DFT results

[HSE06] Ge3 S1 Se4 Sn2 in Cm, Al_{Sn} (next to 6 Se), 1 in 6: theoretical widest gap in the density of states around E_F = 0.284 eV, theoretical energy separation between the highest filled and lowest empty states = 0.000 eV
[HSE06] Al1 Ga5 N1 P5 in Pm, Li_{i} (q = 0), 24-atom cell, from the pure elements (remark: doubtful: it includes the strain energy of another functional's geometry): E_f = 0.3 eV
[optB88-vdW] ordered TaW2.5Mo0.5 in Pbam, Vac_{W} (q = 0) (site 2 of 3), 32-atom cell, from the pure elements (remark: doubtful: it includes the strain energy of another functional's geometry): E_f = 4.4 eV
[r²SCAN] Ni4 Pd4 Rh1, (100) thin film, about 8 Å thick (on the ordered crystal's own axes), with Pt for the outermost Ni: density of states N(E) averaged over approximately E_F ± 0.2 eV = 0.909 states/eV per atom, spin polarization near the Fermi level = -53.67 %, max. atomic spin moment m_s = 1.263 μB